First-principles data

[r²SCAN] GaN (gallium(III) nitride) in P63mc, hexagonal, wurtzite structure, under a constant hydrostatic pressure of 4 GPa, in tension along [2-1-10], other stresses relaxed, stress and strain counted from the hydrostatic state: volumetric strain at a tensile strain of 1% = 0.5 %, volumetric strain at a tensile strain of 2.5% = 1.1 %, volumetric strain at a tensile strain of 5% = 2.2 %, volumetric strain at a tensile strain of 7.5% = 3.2 %, volumetric strain at a tensile strain of 10% = 4.0 %, volumetric strain at a tensile strain of 12.5% = 4.7 %
[r²SCAN+rVV10//rev-vdW-DF2] gaseous Rh4F20 in the saturated vapor over solid Rh4F20, molecular crystal, space group P21/c, 2 formula units per primitive cell (remark: the same calculation in rev-vdW-DF2 missed its lab check on differences between like compounds; melting and decomposition are ignored; the crystal's vibrations may need more k-points; a free molecule has an imaginary mode; a free molecule's electronic state is unsure): mole fraction x at the 1 Torr vapor-pressure temperature = 1
[rev-vdW-DF2] Ni(acac) adsorbed on Al/Ni-terminated NiAl(110) precovered with 6.4 O per nm², 0.94 nm² cell, acac: acetylacetonate (remark: this method missed its lab check on clean surfaces; the surface itself rearranges; the search may have missed a lower arrangement of the layer): formation energy relative to Ni(s), CH4(g), H2O(g) and H2(g) = 4.31 eV, ΔE_ads relative to the clean surface (positive = weaker adsorption) = -0.40 eV
[LAK + Boltzmann transport with a constant mean free path] KCu4Se3 in P4/mmm, tetragonal, r2SCAN structure (remark: the same calculation in r2SCAN missed its lab check; so anisotropic that a polycrystal's value can lie far from the mean): weak-field ordinary Hall coefficient at 295 K with the magnetic field along the a axis = 11.5 ×10⁻¹⁰ m³/C, low-field ordinary Hall coeff. (295 K, B ∥ c, n-type negative) = 6.18 ×10⁻¹⁰ m³/C, ordinary Hall coefficient R0 in the weak-field limit at 295 K, averaged over directions (negative for electron-like carriers) = 9.73 ×10⁻¹⁰ m³/C
[PBEsol] wurtzite Al0.75Sc0.25N with Si on 6.25% of the cation sites and compensating vacancies on 2.08% of the cation sites, (0001) film at 0% biaxial strain, one quasi-random Al32Sc12Si3N48 cell (remark: not checked against measurements): lattice parameter a = 3.218 Å, c-axis length = 4.986 Å
[HISS] a regular O atom near the interface of amorphous Al2O3 on amorphous InGaZn4O7, 1.3 Å into the amorphous Al2O3 from interface 2, total charge +1, reaction: O-H → H on another O, sought towards the channel's middle (remark: one path at one site in one model; the reactants have a lower arrangement; not checked against measurements): forward reaction barrier = 0.28 eV
[HISS] baddeleyite-type hafnia, F interstitial (F_i), net spin 1 μB at charge 0 and 0 μB at charge -1, in a metastable form at charge 0 (remark: the host also self-traps holes; such values missed their lab check): vertical transition energy for radiative hole capture, initial charge state -1 = 0.14 eV, vertical valence-band-to-defect transition energy, initial charge 0 = 3.53 eV
[LAK on r²SCAN geometries] a-InGaZnO4 cooled at a rate of 270 × 10¹² K/s, In atom (bonded to 5 O; to 6 O without the defect; 2.35 Å from the defect) at an O vacancy holding one H (charge +1; as H on metal; the missing O was bonded to 2 In and 1 Zn; nearest metals Zn at 1.9 Å, In at 2.1 Å, In at 2.3 Å, Ga at 3.2 Å and Ga at 3.3 Å) (remark: such values missed their lab check, which had only other elements; a learned potential made the glass): ¹¹⁵In NMR quadrupolar coupling parameter C_Q = 221 MHz
[optB88-vdW//r²SCAN+rVV10] OH-terminated amorphous SiO2 (4.1 OH nm⁻²), reaction [C2H3O2]* + Ru(acac)2(CO)2 → [C2H3O2]Ru(acac)2(CO)* + CO (Ru(acac)2(CO)2 = bis(acetylacetonato)dicarbonylruthenium) at a full inhibitor layer of acetic acid (bound by AcOH + OH* → C2H3O2* + H2O; 3.4 per nm²), 1.45 nm² cell (remark: not checked against measurements; an unconfirmed saddle; crowded by its periodic images; one patch of a glass that a learned potential made; the slab has a lower form): Ea from the adsorbed state = 2.42 eV
[r²SCAN] S at the Mo(110)/Si-terminated 3C-SiC(111) coincidence interface, one solute atom per 0.84 nm², matched at 6:5 surface cells, rotated by 19.5°, SiC strained by 2.3% and 0.2% (remark: this method missed its lab check; an idealized interface, with no sites tried inside the SiC): effect of solute on work of separation, per solute atom, Rice-Wang (positive = cohesion-enhancing, negative = embrittling), Mo-side fracture surface carrying the solute = -2.69 eV, solute-induced change in work of separation, with the solute on the Mo side after fracture = -0.51 J m-2
[DD-r²SCAN] hexagonal lanthana, H interstitial (H_i), net spin 0 μB at charge +1 and 1 μB at charge 0 (remark: one charge is never the lowest (negative U)): donor level (+1/0) above Ev = 5.31 eV, donor level (+1/0) below Ec = 0.72 eV
[PBEsol ΔSCF on r²SCAN+rVV10 geometries] hydroxylated wurtzite ZnO(0001), with 5.6 bridging OH per nm², C atom (in C2F3O2; bonded to 2 O and C) of the adsorbed product of the step OH* + CF3COOH → O2CCF3* + H2O, coverage 0.92 per nm² (remark: not checked against measurements; the slab has an unscreened polarization field; the product may have lower forms; less sure, as electrons probably drifted into a level that the hole pulls down): C 1s BE shift (reference: C attached to C and 2 O in CF3COOH vapor) = -4.22 eV
[ωB97M-V//ωB97X-D3(BJ)] gas-phase dissociation Ti(allyl)Cl3⁻ → Ti(allyl)Cl2⁻ + Cl (remark: not checked against measurements; a ground state's spin is unsure): dissociation energy (T = 0 K) = 4.50 eV
[r²SCAN+rVV10] one adsorbed Ir atom on an W(211) substrate (remark: this method missed its lab check on barriers; the program warned about an electronic state; the slab's magnetism may be an artefact): hopping barrier along the easiest diffusion direction = 0.712 eV, activation energy for adatom hopping in the second easiest direction = 1.525 eV, adatom–substrate atom exchange barrier = 1.855 eV
[r²SCAN] F_O in amorphous In-Ga-Zn-O (In:Ga:Zn = 1:2:1), charge -1, as a fluoride ion, with two electrons trapped near it, with F bonded to Zn at 1.95 Å, In at 2.16 Å (remark: a learned potential made the glass; in a larger cell the conduction band may take its electrons): wavenumber of the highest harmonic normal mode of the defect in a frozen host = 356 cm⁻¹, q_Bader of that F = -0.79 e
[LAK on r²SCAN geometries] amorphous indium gallium zinc oxide with an atomic ratio of In:Ga:Zn = 4:2:3, Ga atom (bonded to 4 O; 3.58 Å from the defect) at an O vacancy holding two H (charge +2; as one H on metal and a hydroxyl; the missing O was bonded to 3 In; nearest metals In at 2.1 Å, In at 2.5 Å, Zn at 2.8 Å, In at 2.9 Å and Zn at 3.4 Å) (remark: such values missed their lab check; a learned potential made the glass): ⁷¹Ga quadrupolar coupling constant C_Q = 15.9 MHz